DFT results

Crystal  Method  Shortest interatomic distance across the interface [Å]  Interface dipole potential [eV]
cubic ZnS(110) with a cubic ScSb(100) overlayer  r2SCAN+rVV10  2.62  -0.372